Calculated properties

Calculations on LaMgSiB3 (space group P4/mmm) with r2SCAN yield a density of 4.18 g/cm³, an energy above competing phases of 18 meV/atom, a cohesive energy of 5.38 eV/atom and a states at Fermi level of 0.18 per eV per atom.
Calculations on YScSe2 (space group P-3m1) with r2SCAN yield a net moment of 0.00 μB/atom.
Calculations on zinc tellurite (ZnTeO3) (space group P63) with HSE06 yield a calculated band gap of 4.88 eV.
With r2SCAN, we obtain for germanium(II) chloride (GeCl2) (space group Pnma) a static permittivity of 24.1.
Calculations on YRhSi3 (space group I4mm) with linear response in r2SCAN yield an electron-phonon coupling λ in r2SCAN of 0.49.
Calculations on LiBiTe2 (space group I41/amd) with rev-vdW-DF2 yield a volume of 29.8 Å³/atom.
Calculations on palladium diphosphide (PdP2) (space group C2/c) with PET-OMAD, quasi-harmonic to first order (on a structure that the potential relaxed and DFT didn't) yield a mean linear thermal expansion at 300 K by a learned potential of 6.0 10⁻⁶/K, a mean linear thermal expansion from 300 to 1000 K by a learned potential of 6.9 10⁻⁶/K and a mean Grüneisen parameter at 300 K by a learned potential of 0.87.
Calculations on Nb2SnSb3 (space group Fmm2) with PBEsol, quasi-harmonic to first order yield a mean linear thermal expansion at 300 K by PBEsol of 9.5 10⁻⁶/K, a mean linear thermal expansion from 300 to 1000 K by PBEsol of 10.0 10⁻⁶/K, a mean Grüneisen parameter at 300 K by PBEsol of 1.80 and a thermal pressure coefficient at 300 K by PBEsol of 3.36 MPa/K.
With vdW-DF3-opt2, we obtain for LuTeCl (space group Pmmn) an energy of formation of -1.76 eV/atom.
With PBE, we obtain for ThAsH (space group P4/nmm) a density of 9.27 g/cm³, an energy above competing phases of -9 meV/atom, a cohesive energy of 4.82 eV/atom and a states at Fermi level of 0.08 per eV per atom.
Calculations on thallium antimony sulfide (TlSbS2) (space group R3) with r2SCAN with spin-orbit coupling yield a Rashba coefficient of the conduction edge in r2SCAN of 0.43 eV Å, a share of the conduction edge's spins on one axis in r2SCAN of 49 %, an overall share of the conduction edge's spins on one axis in r2SCAN of 49 % and a valley splitting of the valence edge in r2SCAN of 0.000 meV.
With r2SCAN, averaged at 300 K, we obtain for ZnIn2Se2S2 (space group C2) a mean hole mass of 0.50 mₑ.